Computed values

According to r2SCAN, Ra3TcO6 (C2/m) has a Tc 4d orbital occupancy per atom of 4.4, a Tc 4d-band center vs. VBM (occupied states) of -5.27 eV, an O 2p orbital occupancy per atom of 5.1 and an O 2p-band center vs. VBM (occupied states) of -3.18 eV.
At the r2SCAN+rVV10 level, Cs5As2Cl2 (Cmce) shows a Cl 3p orbital occupancy per atom of 5.8 and a Cl 3p-band center vs. VBM (occupied states) of -4.53 eV.
At the r2SCAN level, La$_{2}$Rh$_{4}$GaSb$_{3}$ (P-4m2) shows a Ga 4s orbital occupancy per atom of 1.2, a barycentre of the filled part of the Ga 4s band referenced to the Fermi energy of -6.63 eV, a Ga 4p orbital occupancy per atom of 2.0, a barycentre of the filled part of the Ga 4p band referenced to the Fermi energy of -2.95 eV, a Sb 5s orbital occupancy per atom of 1.4 and a barycentre of the filled part of the Sb 5s band referenced to the Fermi energy of -10.27 eV.
At the r2SCAN+U level, FeTi(PO$_{4}$)$_{2}$ (P2$_{1}$/m) shows a Fe 3d orbital occupancy per atom of 6.2, a Fe 3d-band center vs. VBM (occupied states) of -3.17 eV, a Ti 3d orbital occupancy per atom of 1.9, a Ti 3d-band center vs. VBM (occupied states) of -5.41 eV, a P 3p orbital occupancy per atom of 1.0 and a P 3p-band center vs. VBM (occupied states) of -7.00 eV.
At the r2SCAN level, MgTa2(P2O7)3 (P21/c) shows a Ta 5d orbital occupancy per atom of 2.3, a Ta 5d-band center vs. VBM (occupied states) of -4.95 eV, a P 3p orbital occupancy per atom of 1.1, a P 3p-band center vs. VBM (occupied states) of -5.46 eV, an O 2p orbital occupancy per atom of 5.0 and an O 2p-band center vs. VBM (occupied states) of -3.01 eV.
At the r2SCAN level, rutile PtO$_{2}$ shows a Pt 5d orbital occupancy per atom of 7.6, a barycentre of the filled part of the Pt 5d band referenced to the Fermi energy of -4.71 eV, an O 2p orbital occupancy per atom of 4.9 and a barycentre of the filled part of the O 2p band referenced to the Fermi energy of -4.94 eV.
According to r2SCAN+rVV10, Sn$_{4}$SiTe$_{6}$ (Cc) has a Sn 5s orbital occupancy per atom of 1.9, a Sn 5s-band center vs. VBM (occupied states) of -6.28 eV, a Sn 5p orbital occupancy per atom of 2.0, a Si 3p orbital occupancy per atom of 2.5, a Te 5s orbital occupancy per atom of 1.8 and a Te 5s-band center vs. VBM (occupied states) of -11.25 eV.
At the r2SCAN level, TiPd$_{2}$Au (Pmmn) shows a Ti 3d orbital occupancy per atom of 2.7, a barycentre of the filled part of the Ti 3d band referenced to the Fermi energy of -2.26 eV, a Pd 4d orbital occupancy per atom of 9.3, a barycentre of the filled part of the Pd 4d band referenced to the Fermi energy of -3.18 eV, an Au 5d orbital occupancy per atom of 9.6 and a barycentre of the filled part of the Au 5d band referenced to the Fermi energy of -5.12 eV.